Simulation summary

We ran r²SCAN on Pt6MnTa(1 1 2) surface [P4/mmm] and found that its E_ads of CO (r2SCAN) is -1.96 eV, its energy of carbon adsorption with the regularized-restored SCAN (r²SCAN) functional is 1.83 eV and its E_ads(C) − E_ads(CO) (r²SCAN) is 3.79 eV.